DFT results

We ran ωB97M-V//r2SCAN+rVV10 on the reaction GeH3SiH3(g) + H* → GeH3* + SiH4(g) (exchange with a surface group; the molecule's Ge atom gives one of its own H atoms to the leaving group, and takes the surface's) at a surface Ge atom on Ge(111):H (A = 1.25 nm² per surface cell) (remark: not checked against measurements) and found that its energy of adsorption before reaction, with negative values for bound states is -0.28 eV, its net reaction energy including product desorption, from separated reactants to separated products is -0.47 eV, its reaction energy ΔE, separated reactants → adsorbed products (before desorption) is -0.64 eV and its E_des (product) is 0.17 eV.
When Bi on Ge's site in zinc-blende GeSi [F-43m] (ordered model, charge +1) is calculated with r2SCAN + T-matrix (remark: not checked against measurements; the real, disordered material conducts heat much less well), the f_res,min from the phonon scattering phase shifts, sharp or broad resonance is 2.0 THz.